First-principles data

| Compound | Case | Functional | Principal ¹⁴N hyperfine value (smallest in size) [MHz] | Principal ¹⁴N hyperfine value (middle in size) [MHz] | Principal ¹⁴N hyperfine value (largest in size) [MHz] | Core-polarization part of the isotropic ¹⁴N hyperfine coupling [MHz] |
|---|---|---|---|---|---|---|
| AlN | Zr-on-Al substitution (ZrAl), charge -1, spin 1, about C3v symmetry, nucleus: N with 3 Al at 1.83 to 1.86 Å and 1 Zr at 2.14 Å, 2.14 Å from the atom with the most spin, mean of 3 alike | HSE06 | 1.41 | -1.51 | -1.88 | -0.51 |